Computed values

FeOsRhGe in F-43m / SevenNet-0 (machine-learned potential) / elastic constant C11 223.8 GPa / elastic constant C12 222.1 GPa / elastic constant C44 -2025 GPa
Pd2NiSn in Fm-3m / GGA-PBEsol (remark: doubtful: the cell is unstable against strain in DFT) / elastic constant C11 167.4 GPa / elastic constant C12 185.9 GPa / elastic constant C44 93.42 GPa